DFT results

Q: What does r2SCAN+rVV10 with independent particles and HSE06's gap give for InSnCl3 (space group Cmc21)?
A: The ion-clamped dielectric constant within the independent-particle approximation (IPA) is 5.04, the polarization-dependent absorption edge shift is 0.88 eV, the theoretical maximum solar cell efficiency for a film 500 nm thick is 10.0 % and the α at λ = 589 nm is 0.00 per μm.

Q: What does r2SCAN with independent particles and HSE06's gap give for ordered Cs0.5Rb0.5Br3 (space group I422)?
A: The ion-clamped dielectric constant within the independent-particle approximation (IPA) is 4.42, the polarization-dependent absorption edge shift is 1.99 eV, the theoretical maximum solar cell efficiency for a film 500 nm thick is 3.4 % and the α at λ = 589 nm is 0.00 per μm.

Task: estimate the r2SCAN with independent particles and rev-vdW-DF2's gap result for NaMgN (space group P4/nmm).
Answer: ion-clamped dielectric constant within the independent-particle approximation (IPA) 5.65 and polarization-dependent absorption edge shift 0.87 eV

Q: What does r2SCAN with independent particles and r2SCAN's gap give for KZnSiP2 (space group C2/m) (gap: own, wavelength: 589, thickness: 500)?
A: The ion-clamped dielectric constant within the independent-particle approximation (IPA) is 8.58.

Task: estimate the r2SCAN+rVV10 with independent particles and HSE06's gap result for Janus SnSeS.
Answer: ion-clamped dielectric constant within the independent-particle approximation (IPA) 8.12, polarization-dependent absorption edge shift 0.07 eV, theoretical maximum solar cell efficiency for a film 500 nm thick 12.5 % and α at λ = 589 nm 0.00 per μm

Q: What does r2SCAN+rVV10 with independent particles and r2SCAN+rVV10's gap give for Zn3BeTe4 (space group P-43m)?
A: The ion-clamped dielectric constant within the independent-particle approximation (IPA) is 7.86 and the polarization-dependent absorption edge shift is 0.00 eV.

Task: estimate the an independent-particle absorption spectrum (r2SCAN+rVV10, shifted to HSE06's gap) result for BaCaNI (space group R3m).
Answer: ion-clamped dielectric constant within the independent-particle approximation (IPA) 5.32, independent-particle birefringence Δn in the long-wavelength limit 0.012, index of refraction n(λ → ∞) at the independent-particle level 2.31, Abbe number V_d 9.4, polarization-dependent absorption edge shift 0.01 eV and calculated absorption onset relative to the band gap 0.18 eV

Q: What does r2SCAN with independent particles and r2SCAN's gap give for PbMoO4 (space group I41/amd) (gap: own, wavelength: 589, thickness: 500)?
A: The ion-clamped dielectric constant within the independent-particle approximation (IPA) is 4.80.

Task: estimate the r2SCAN+rVV10 with independent particles and r2SCAN+rVV10's gap result for Li4CdN2 (space group R3m).
Answer: ion-clamped dielectric constant within the independent-particle approximation (IPA) 7.23 and polarization-dependent absorption edge shift 0.14 eV

Task: estimate the r2SCAN+rVV10 with independent particles and HSE06's gap result for Rb2Ni3S4 (space group Fmmm).
Answer: ion-clamped dielectric constant within the independent-particle approximation (IPA) 5.81, polarization-dependent absorption edge shift 0.72 eV, theoretical maximum solar cell efficiency for a film 500 nm thick 8.1 % and α at λ = 589 nm 0.00 per μm

Task: estimate the r2SCAN with independent particles and r2SCAN's gap result for Ca2IrH5 (space group I4mm).
Answer: ion-clamped dielectric constant within the independent-particle approximation (IPA) 6.30 and polarization-dependent absorption edge shift 0.28 eV

Task: estimate the r2SCAN with independent particles and HSE06's gap result for Sn4O(PO4)2 (space group I-4).
Answer: ion-clamped dielectric constant within the independent-particle approximation (IPA) 3.89, Abbe number V_d 15.2, polarization-dependent absorption edge shift 0.24 eV and α at λ = 589 nm 0.00 per μm

Q: What does r2SCAN+rVV10 with independent particles and r2SCAN+rVV10's gap give for GaTeI (space group Pnnm) (gap: own, wavelength: 2000, thickness: 500)?
A: The ion-clamped dielectric constant within the independent-particle approximation (IPA) is 7.46.

Q: What does r2SCAN+rVV10 with independent particles and HSE06's gap give for K2SnO2 (space group P212121)?
A: The ion-clamped dielectric constant within the independent-particle approximation (IPA) is 3.65, the Abbe number V_d is 10.6, the polarization-dependent absorption edge shift is 0.25 eV, the theoretical maximum solar cell efficiency for a film 500 nm thick is 2.8 % and the α at λ = 589 nm is 0.00 per μm.

Task: estimate the an independent-particle absorption spectrum (r2SCAN, shifted to HSE06's gap) result for RbCuO2 (space group Cmcm).
Answer: ion-clamped dielectric constant within the independent-particle approximation (IPA) 3.40, independent-particle birefringence Δn in the long-wavelength limit 0.553, index of refraction n(λ → ∞) at the independent-particle level 1.84, Abbe number V_d 14.0, polarization-dependent absorption edge shift 0.09 eV and calculated absorption onset relative to the band gap 0.48 eV

Q: What does r2SCAN with independent particles and HSE06's gap give for K2PdC2 (space group Immm) (gap: HSE06, wavelength: 589, thickness: 500)?
A: The ion-clamped dielectric constant within the independent-particle approximation (IPA) is 5.13.

Task: estimate the r2SCAN+rVV10 with independent particles and HSE06's gap result for Sr2Ca2SbBr5 (space group Immm).
Answer: ion-clamped dielectric constant within the independent-particle approximation (IPA) 4.27, polarization-dependent absorption edge shift 1.01 eV, theoretical maximum solar cell efficiency for a film 500 nm thick 19.5 % and α at λ = 589 nm 0.56 per μm

Q: What does r2SCAN+rVV10 with independent particles and HSE06's gap give for InSnO3F (space group Amm2)?
A: The ion-clamped dielectric constant within the independent-particle approximation (IPA) is 3.45, the Abbe number V_d is 23.9, the polarization-dependent absorption edge shift is 0.74 eV, the theoretical maximum solar cell efficiency for a film 500 nm thick is 3.7 % and the α at λ = 589 nm is 0.00 per μm.

Q: What does r2SCAN+rVV10 with independent particles and HSE06's gap give for S3O8 (space group P1) (gap: HSE06, wavelength: 589, thickness: 500)?
A: The ion-clamped dielectric constant within the independent-particle approximation (IPA) is 2.70.

Task: estimate the r2SCAN with independent particles and HSE06's gap result for LiSr4B3N6 (space group Im-3m).
Answer: ion-clamped dielectric constant within the independent-particle approximation (IPA) 3.91, Abbe number V_d 25.7, polarization-dependent absorption edge shift 0.00 eV and α at λ = 589 nm 0.00 per μm

Task: estimate the r2SCAN+rVV10 with independent particles and HSE06's gap result for Mo3Se2S4 (space group Cmcm).
Answer: ion-clamped dielectric constant within the independent-particle approximation (IPA) 12.11, polarization-dependent absorption edge shift 0.70 eV, theoretical maximum solar cell efficiency for a film 500 nm thick 13.2 % and α at λ = 589 nm 3.73 per μm

Q: What does r2SCAN with independent particles and HSE06's gap give for Nb3O7F (space group Cmm2)?
A: The ion-clamped dielectric constant within the independent-particle approximation (IPA) is 4.42, the Abbe number V_d is 21.1, the polarization-dependent absorption edge shift is 0.11 eV and the α at λ = 589 nm is 0.00 per μm.

Task: estimate the r2SCAN with independent particles and HSE06's gap result for Li2TcN3 (space group Cmc21).
Answer: ion-clamped dielectric constant within the independent-particle approximation (IPA) 6.74, polarization-dependent absorption edge shift 0.21 eV, theoretical maximum solar cell efficiency for a film 500 nm thick 7.7 % and α at λ = 589 nm 0.00 per μm

Task: estimate the r2SCAN with independent particles and HSE06's gap result for SrSeBr (space group P21/c) (gap: HSE06, wavelength: 589, thickness: 500).
Answer: ion-clamped dielectric constant within the independent-particle approximation (IPA) 5.27